- K2NaTlI4 (space group #10): PET-OMat-S (machine-learned potential) (remark: without LO-TO splitting) highest optical phonon frequency at Γ 121 1/cm